Computed values

Compound & System & Method & Remark & Electronic reaction energy [eV] & Reaction free energy with each gas at 1 bar (200 °C) [eV] & Reaction free energy with each gas at 1 bar (300 °C) [eV] & Reaction free energy with each gas at 1 bar (400 °C) [eV] \\
\hline
reaction Rh(MeCp)(chd)(g) + 5/4 chd(g) → Rh(s) + 13/4 C6H6(g) + 11/4 H2(g) & chd: 1,3-cyclohexadiene & rev-vdW-DF2 & this method missed its lab check, putting depositions too far uphill & -0.59 & -3.38 & -3.84 & -4.31 \\
reaction Ni(CH2CHCH2)Cp(g) + 1/3 HCHO(g) → Ni(s) + 5/3 CpH(g) + 1/3 H2O(g) & - & r2SCAN+rVV10//rev-vdW-DF2 & this method missed its lab check, putting depositions too far uphill & -0.51 & -0.94 & -1.03 & -1.12 \\
the reaction Mo(N(CH3)2)4(g) + 12 HCOOH(g) → Mo(s) + 7 CO2(g) + 10 CO(g) + 12 H2(g) + 3 CH4(g) + 4 NH3(g) & - & r2SCAN+rVV10//rev-vdW-DF2 & this method missed its lab check, putting depositions too far uphill & 9.70 & -7.93 & -10.94 & -13.98 \\
reaction CoCp2(g) + CH3CH(CH3)OH(g) → Co(s) + 2 CpH(g) + CH3C(CH3)O(g) & - & RPBE//rev-vdW-DF2 & this method missed its lab check, putting depositions too far uphill & 0.03 & -0.90 & -1.07 & -1.24 \\